Calculated properties

Ga7As4Sb3 (R3m) (at 8 GPa) was studied in DFT (PBEsol), where its lowest zone-centre optic mode frequency (negative when imaginary) equals 26.39 cm^-1.
Within PET-MAD-S 1.6 (machine-learned potential), Pb2SSe (I41/amd) (at 2 GPa) is found to have a lowest zone-centre optic mode frequency (negative when imaginary) of 35.82 cm^-1.
Within r2SCAN meta-GGA, tetragonal MgSc2Ru (P4/mmm) is found to have a lowest zone-centre optic mode frequency (negative when imaginary) of 137.4 cm^-1.
TiRuPtAl (F-43m) was studied in DFT (PBEsol), where its lowest zone-centre optic mode frequency (negative when imaginary) equals 130.9 cm^-1.